First-principles data

| compound | functional | remark | lowest-energy charge state for a mid-gap Fermi level [e] | upper limit of the stable charge-state range [e] | stable charge state, min. [e] |
|---|---|---|---|---|---|
| F_P substitutional impurity in free-standing 2D black phosphorus (phosphorene) | dielectric-dependent range-separated hybrid r2SCAN | - | 0.00 | 0.00 | -1 |
| an adatom of Ti on free-standing monolayer 2H-WS2 | dielectric-dependent range-separated hybrid r2SCAN | a charge is only barely stable | 1 | 2 | -1 |